| Compound | Space group | Functional | Volume per atom [A^3/atom] |
|---|---|---|---|
| ordered W0.5Mo2.5Nb | I4/mmm | BEEF-vdW | 16.4 |